Simulation summary

r2SCAN+rVV10//rev-vdW-DF2 run on reaction Mo((CH3)3CNH2)N* → MoN* + (CH3)3CNH2* on Mo/N-terminated β-Mo2N(001) (remark: this method puts whole depositions too far uphill) finished: reaction energy (each species adsorbed separately) = 0.34 eV